Co2FeAl [P4/mmm], (100) surface, ending in half a plane of Co over FeAl
functional: DFT (r2SCAN)
azimuthally averaged tensile surface stress: 1.2 N/m

C15 Laves phase Pd₂Ba (100) surface [Fd3̄m], terminated by a half layer of Ba, with 2 Pd beneath
functional: DFT (r2SCAN)
azimuthally averaged tensile surface stress: 1.0 N/m